Computed values

| formula | case | theory | remark | host-core-aligned shift of the valence band maximum (VBM) with doping [eV] | spectral weight retained by the valence band edge [%] | atom-projected weight of Mn at the valence band edge E_V [%] | valence band edge spin splitting (minority minus majority) [eV] | shift of the conduction band minimum on doping, referenced to the host atomic cores [eV] | band-unfolding weight of the CBM state [%] |
|---|---|---|---|---|---|---|---|---|---|
| Mn-doped InGaZnO4 (R3m, 11.1% of Ga sites substituted, 1.4×10²¹ cm⁻³) | crystalline, Ga and Zn in distinct layers, ordered neutral dopants, lattice constants fixed at pristine r2SCAN values, SOC neglected | TASK on r2SCAN geometries | not checked against measurements | 0.032 | 75 | 7.8 | -0.120 | 0.112 | 97 |